Computed values

## rock-salt nickel oxide
rVV10 results
remark: not the ground state
electronic DOS in a window of about ±0.4 eV centered on the Fermi energy: 0.480 states/eV per atom
spin polarization ratio near the Fermi energy: -6.24 %
largest normal-mode wavenumber at the simulation cell's Brillouin-zone center: 364.9 1/cm
maximum atom-resolved spin moment: 1.516 μ_B
experiment: ordered moment 2 μB (for Ni, bulk)

## tetragonal As2BiGa4P in #82, under biaxial strain of +1.6% in the (110) plane
GFN1-xTB (tight binding) results
remark: without LO-TO splitting
highest Γ-point phonon frequency: 251 1/cm